Calculated properties

* reaction Mo((CH3)3CN)2(N(CH3)2)2* → Mo(CH3C(CH2)(CH3)N)((CH3)3CN)(N(CH3)2)2* + H* on Mo(321) precovered with 3.0 N(CH3)2 per nm², 1.67 nm² cell: rev-vdW-DF2 C-H distance in the transition state (breaking bond) 1.48 Å, magnitude of the transition state's imaginary frequency (rigid slab) 1097 cm-1, net Bader charge on the adsorbate in the transition state -1.83 e, zero-point correction to the forward barrier -0.07 eV
* loss of one H atom from adsorbed Co(CH$_{2}$CHCH$_{2}$) to the Co/Si-terminated CoSi$_{2}$(110) surface, leaving Co(CH$_{2}$CHCH)* and H*: rev-vdW-DF2 (remark: the surface itself rearranges) C-H distance in the transition state (breaking bond) 1.86 Å, magnitude of the transition state's imaginary frequency (rigid slab) 560 cm-1, net Bader charge on the adsorbate in the transition state -1.01 e, zero-point correction to the forward barrier -0.16 eV